formula & space group & system & functional & remark & result \\
\hline
polar Pca2₁ phase of ZrO$_{2}$ with 6.25 cat.% Mn and compensating vacancies on 3.12% of O sites & - & stress-free, one quasi-random Zr30Mn2O62 cell, lowest unconstrained path found for polarization reversal in 32 formula units & DFT (r2SCAN) & not checked against measurements; its saddle is one of uniform reversal & switching barrier 24.5 meV per formula unit \\
reduced-density amorphous InGaZnO$_{4}$ (ρ = 4.75 g cm⁻³) & - & Zn atom (bonded to 4 O at 1.88 to 2.13 Å), defect-free, quenched sample 4 & DFT (r2SCAN) & such values missed their lab check; a learned potential made the glass; the sign means little, as η is near 1 & quadrupole coupling C_Q of ⁶⁷Zn -26.1 MHz; field-gradient asymmetry η 0.97 \\
the first intermediate in the aqueous cleavage of the Si-Ge bond of SiH(GeH3)2-GeH3 (a cluster model of SiGe) by HF & - & 3 further explicit waters, etchant at 1 mol/L, associative path; at this point: adduct & B3LYP-D4/C-PCM & - & Si-Ge distance (bond to the leaving group) 2.397 Å; Si-F distance (new bond) 1.886 Å; angle between the new bond and the bond to the leaving group 90 degrees \\
rhombohedral Bi$_{3}$SbTe$_{6}$ & No. 166 & Al at an interstitial site (Al$_{\mathrm{i}}$), an ordered alloy & r²SCAN+rVV10 & - & Bader charge of the Al atom (defect charge +3) 2.01 e; Bader charge of the Al atom (defect charge +1) 1.87 e \\